First-principles data

AlGeTe3 (P-31m), sheet, 2 layers
functional: HSE06+D3
remark: doubtful
conduction-band effective mass: 0.23 m_e

HfZrS2Se2 (C2/m), sheet, 2 layers
functional: rVV10
remark: doubtful: the result may have an error that comes from the set-up or the analysis
conduction-band effective mass: 0.62 m_e